| Crystal | Space group | Theory | Result |
|---|---|---|---|
| 1T-Li$_{2}$NiO$_{2}$ | - | r2SCAN+U | electron effective mass for density of states calculations 18 m₀; effective DOS N$_{c}$ (T = 300 K) 1.9e+21 per cm³; separation between the lowest conduction band and the next one of the same spin 0.07 eV; effective mass of holes 2.7 m₀; hole DOS mass m$_{dh}$ 5.5 m₀; effective density of states at the valence band edge at 300 K 3.2e+20 per cm³ |
| Sr$_{4}$BiO(PO$_{4}$)$_{3}$ | P2$_{1}$/m, monoclinic | r2SCAN | electron effective mass for density of states calculations 3.0 m₀; effective DOS N$_{c}$ (T = 300 K) 1.3e+20 per cm³; energy separation to the next conduction band 0.11 eV; effective mass of holes 2.0 m₀; hole DOS mass m$_{dh}$ 3.7 m₀; effective density of states at the valence band edge at 300 K 1.8e+20 per cm³ |
| Sr$_{2}$ZnBiAs | Cmc2$_{1}$, orthorhombic | r2SCAN+rVV10 | electron effective mass for density of states calculations 1.0 m₀; effective DOS N$_{c}$ (T = 300 K) 2.7e+19 per cm³; energy separation to the next conduction band 0.68 eV; effective mass of holes 0.18 m₀; hole DOS mass m$_{dh}$ 0.27 m₀; effective density of states at the valence band edge at 300 K 3.5e+18 per cm³ |
| RbTlPuCl$_{6}$ | P-31c, trigonal | r2SCAN+rVV10 | electron effective mass for density of states calculations 13 m₀; effective DOS N$_{c}$ (T = 300 K) 1.2e+21 per cm³; separation between the lowest conduction band and the next one of the same spin 0.00 eV; exchange splitting between the conduction band minima of the two spin channels 1.05 eV; effective mass of holes 7.5 m₀; hole DOS mass m$_{dh}$ 6.5 m₀ |
| Rb$_{2}$KTlCl$_{6}$ | P2$_{1}$/c, monoclinic | r2SCAN+rVV10 | electron effective mass for density of states calculations 1.2 m₀; effective DOS N$_{c}$ (T = 300 K) 3.3e+19 per cm³; energy separation to the next conduction band 0.11 eV; effective mass of holes 11 m₀; hole DOS mass m$_{dh}$ 14 m₀; effective density of states at the valence band edge at 300 K 1.3e+21 per cm³ |
| Fr2Na3Br5 | C2/m | r2SCAN+rVV10 | electron effective mass for density of states calculations 0.33 m₀; effective DOS N$_{c}$ (T = 300 K) 4.8e+18 per cm³; energy separation to the next conduction band 1.42 eV; effective mass of holes 3.5 m₀; hole DOS mass m$_{dh}$ 6.1 m₀; effective density of states at the valence band edge at 300 K 3.8e+20 per cm³ |
| CmAt$_{3}$ | R-3, rhombohedral | r2SCAN+rVV10 | electron effective mass for density of states calculations 26 m₀; effective DOS N$_{c}$ (T = 300 K) 3.2e+21 per cm³; separation between the lowest conduction band and the next one of the same spin 0.01 eV; effective mass of holes 1.0 m₀; hole DOS mass m$_{dh}$ 1.3 m₀; effective density of states at the valence band edge at 300 K 3.9e+19 per cm³ |
| K$_{3}$SbSe$_{3}$ | P2$_{1}$3, cubic | r2SCAN+rVV10 | electron effective mass for density of states calculations 11 m₀; effective DOS N$_{c}$ (T = 300 K) 8.6e+20 per cm³; energy separation to the next conduction band 0.00 eV; effective mass of holes 9.6 m₀; hole DOS mass m$_{dh}$ 15 m₀; effective density of states at the valence band edge at 300 K 1.5e+21 per cm³ |
| CsK$_{3}$Tl$_{2}$Cl$_{6}$ | C2/m, monoclinic | r2SCAN+rVV10 | electron effective mass for density of states calculations 1.5 m₀; effective DOS N$_{c}$ (T = 300 K) 4.5e+19 per cm³; energy separation to the next conduction band 0.06 eV; effective mass of holes 3.5 m₀; hole DOS mass m$_{dh}$ 3.4 m₀; effective density of states at the valence band edge at 300 K 1.6e+20 per cm³ |
| Ba3Np2O7 | I4/mmm | r2SCAN | electron effective mass for density of states calculations 2.8 m₀; effective DOS N$_{c}$ (T = 300 K) 1.2e+20 per cm³; separation between the lowest conduction band and the next one of the same spin 0.07 eV; effective mass of holes 3.9 m₀; hole DOS mass m$_{dh}$ 5.3 m₀; effective density of states at the valence band edge at 300 K 3e+20 per cm³ |
| MgSb$_{4}$Se$_{7}$ | C2/m, monoclinic | r2SCAN+rVV10 | electron effective mass for density of states calculations 0.18 m₀; effective DOS N$_{c}$ (T = 300 K) 1.9e+18 per cm³; energy separation to the next conduction band 0.32 eV; effective mass of holes 0.46 m₀; hole DOS mass m$_{dh}$ 0.61 m₀; effective density of states at the valence band edge at 300 K 1.2e+19 per cm³ |
| BaPH | R3m, rhombohedral | r2SCAN | electron effective mass for density of states calculations 1.2 m₀; effective DOS N$_{c}$ (T = 300 K) 3.1e+19 per cm³; energy separation to the next conduction band 3.39 eV; effective mass of holes 0.52 m₀; hole DOS mass m$_{dh}$ 0.90 m₀; effective density of states at the valence band edge at 300 K 2.1e+19 per cm³ |
| cubic potassium calcium chloride | - | r2SCAN+rVV10 | electron effective mass for density of states calculations 0.46 m₀; effective DOS N$_{c}$ (T = 300 K) 7.9e+18 per cm³; energy separation to the next conduction band 0.71 eV; effective mass of holes 2.3 m₀; hole DOS mass m$_{dh}$ 8.8 m₀; effective density of states at the valence band edge at 300 K 6.6e+20 per cm³ |
| AgNb(PO4)2 | C2/m | r2SCAN | electron effective mass for density of states calculations 2.3 m₀; effective DOS N$_{c}$ (T = 300 K) 9e+19 per cm³; energy separation to the next conduction band 0.14 eV; effective mass of holes 8.5 m₀; hole DOS mass m$_{dh}$ 13 m₀; effective density of states at the valence band edge at 300 K 1.2e+21 per cm³ |
| Sn$_{3}$GeO$_{5}$ | P2$_{1}$, monoclinic | r2SCAN | electron effective mass for density of states calculations 1.4 m₀; effective DOS N$_{c}$ (T = 300 K) 4.2e+19 per cm³; energy separation to the next conduction band 0.18 eV; effective mass of holes 0.90 m₀; hole DOS mass m$_{dh}$ 0.89 m₀; effective density of states at the valence band edge at 300 K 2.1e+19 per cm³ |
| Ca$_{2}$OsIO$_{6}$ | C2/m, monoclinic | r2SCAN | electron effective mass for density of states calculations 1.9 m₀; effective DOS N$_{c}$ (T = 300 K) 6.3e+19 per cm³; separation between the lowest conduction band and the next one of the same spin 0.46 eV; effective mass of holes 2.2 m₀; hole DOS mass m$_{dh}$ 5.3 m₀; effective density of states at the valence band edge at 300 K 3.1e+20 per cm³ |
| BaH$_{2}$ (barium hydride) | Pnma, orthorhombic | r2SCAN | electron effective mass for density of states calculations 1.7 m₀; effective DOS N$_{c}$ (T = 300 K) 5.5e+19 per cm³; energy separation to the next conduction band 0.00 eV; effective mass of holes 1.6 m₀; hole DOS mass m$_{dh}$ 2.8 m₀; effective density of states at the valence band edge at 300 K 1.1e+20 per cm³ |
| BaS$_{2}$O$_{7}$ (barium pyrosulfate) | P-1, triclinic | r2SCAN | electron effective mass for density of states calculations 0.66 m₀; effective DOS N$_{c}$ (T = 300 K) 1.4e+19 per cm³; energy separation to the next conduction band 0.68 eV; effective mass of holes 4.3 m₀; hole DOS mass m$_{dh}$ 8.3 m₀; effective density of states at the valence band edge at 300 K 6e+20 per cm³ |
| Li$_{2}$YPuF$_{8}$ | I-4, tetragonal | r2SCAN | electron effective mass for density of states calculations 35 m₀; effective DOS N$_{c}$ (T = 300 K) 5.1e+21 per cm³; separation between the lowest conduction band and the next one of the same spin 0.14 eV; exchange splitting between the conduction band minima of the two spin channels 1.61 eV; hole DOS mass m$_{dh}$ 34 m₀; effective density of states at the valence band edge at 300 K 4.9e+21 per cm³ |
| BaVSbO$_{6}$ | P-31c, trigonal | r2SCAN | electron effective mass for density of states calculations 1.8 m₀; effective DOS N$_{c}$ (T = 300 K) 6.1e+19 per cm³; energy separation to the next conduction band 0.00 eV; effective mass of holes 4.8 m₀; hole DOS mass m$_{dh}$ 5.9 m₀; effective density of states at the valence band edge at 300 K 3.6e+20 per cm³ |
| AgCN$_{4}$H$_{4}$ | P-1, triclinic | r2SCAN+rVV10 | electron effective mass for density of states calculations 2.0 m₀; effective DOS N$_{c}$ (T = 300 K) 7e+19 per cm³; energy separation to the next conduction band 0.56 eV; effective mass of holes 1.4 m₀; hole DOS mass m$_{dh}$ 2.7 m₀; effective density of states at the valence band edge at 300 K 1.1e+20 per cm³ |
| Li$_{5}$PaS$_{5}$ | C2/m, monoclinic | r2SCAN | electron effective mass for density of states calculations 12 m₀; effective DOS N$_{c}$ (T = 300 K) 1e+21 per cm³; energy separation to the next conduction band 0.00 eV; effective mass of holes 1.1 m₀; hole DOS mass m$_{dh}$ 4.4 m₀; effective density of states at the valence band edge at 300 K 2.3e+20 per cm³ |
| C$_{11}$H$_{12}$N$_{4}$O | C2/c, monoclinic | r2SCAN+rVV10 | electron effective mass for density of states calculations 7.5 m₀; effective DOS N$_{c}$ (T = 300 K) 5.2e+20 per cm³; energy separation to the next conduction band 0.00 eV; effective mass of holes 10 m₀; hole DOS mass m$_{dh}$ 12 m₀; effective density of states at the valence band edge at 300 K 9.9e+20 per cm³ |
| K$_{2}$Mn(SO$_{4}$)$_{2}$·2H$_{2}$O | P-1, triclinic | r2SCAN+U | electron effective mass for density of states calculations 0.52 m₀; effective DOS N$_{c}$ (T = 300 K) 9.5e+18 per cm³; separation between the lowest conduction band and the next one of the same spin 0.47 eV; effective mass of holes 4.9 m₀; hole DOS mass m$_{dh}$ 5.9 m₀; effective density of states at the valence band edge at 300 K 3.6e+20 per cm³ |
| half-Heusler TaPtGa | - | r2SCAN | electron effective mass for density of states calculations 0.64 m₀; effective DOS N$_{c}$ (T = 300 K) 1.3e+19 per cm³; energy separation to the next conduction band 0.19 eV; effective mass of holes 0.44 m₀; hole DOS mass m$_{dh}$ 5.2 m₀; effective density of states at the valence band edge at 300 K 3e+20 per cm³ |
| LiIr(SO4)2 | C2/m | r2SCAN | electron effective mass for density of states calculations 4.6 m₀; effective DOS N$_{c}$ (T = 300 K) 2.5e+20 per cm³; energy separation to the next conduction band 0.68 eV; effective mass of holes 3.8 m₀; hole DOS mass m$_{dh}$ 14 m₀; effective density of states at the valence band edge at 300 K 1.3e+21 per cm³ |
| Rb$_{3}$Li$_{2}$TiF$_{9}$ | P-3m1, trigonal | r2SCAN | electron effective mass for density of states calculations 45 m₀; effective DOS N$_{c}$ (T = 300 K) 7.6e+21 per cm³; energy separation to the next conduction band 0.00 eV; effective mass of holes 5.4 m₀; hole DOS mass m$_{dh}$ 9.8 m₀; effective density of states at the valence band edge at 300 K 7.7e+20 per cm³ |
| Na2LiVCl6 | R3 | r2SCAN+U | electron effective mass for density of states calculations 3.7 m₀; effective DOS N$_{c}$ (T = 300 K) 1.8e+20 per cm³; separation between the lowest conduction band and the next one of the same spin 1.49 eV; exchange splitting between the conduction band minima of the two spin channels 1.24 eV; effective mass of holes 6.8 m₀; hole DOS mass m$_{dh}$ 8.9 m₀ |
| Na$_{4}$SnTe$_{4}$ | P2$_{1}$2$_{1}$2$_{1}$, orthorhombic | r2SCAN+rVV10 | electron effective mass for density of states calculations 0.99 m₀; effective DOS N$_{c}$ (T = 300 K) 2.5e+19 per cm³; energy separation to the next conduction band 0.05 eV; effective mass of holes 1.3 m₀; hole DOS mass m$_{dh}$ 2.3 m₀; effective density of states at the valence band edge at 300 K 8.7e+19 per cm³ |
| Cs2CuNbS4 | Fddd | r2SCAN+rVV10 | electron effective mass for density of states calculations 3.1 m₀; effective DOS N$_{c}$ (T = 300 K) 1.4e+20 per cm³; energy separation to the next conduction band 0.00 eV; effective mass of holes 2.9 m₀; hole DOS mass m$_{dh}$ 7.7 m₀; effective density of states at the valence band edge at 300 K 5.4e+20 per cm³ |
| AgCoF3 | P-1 | r2SCAN+U | electron effective mass for density of states calculations 0.32 m₀; effective DOS N$_{c}$ (T = 300 K) 4.6e+18 per cm³; exchange splitting between the conduction band minima of the two spin channels 0.15 eV; effective mass of holes 7.6 m₀; hole DOS mass m$_{dh}$ 6.3 m₀; effective density of states at the valence band edge at 300 K 4e+20 per cm³ |
| Sr2In2O5 | C2/m | r2SCAN | electron effective mass for density of states calculations 0.29 m₀; effective DOS N$_{c}$ (T = 300 K) 4e+18 per cm³; energy separation to the next conduction band 3.56 eV; effective mass of holes 1.8 m₀; hole DOS mass m$_{dh}$ 4.6 m₀; effective density of states at the valence band edge at 300 K 2.5e+20 per cm³ |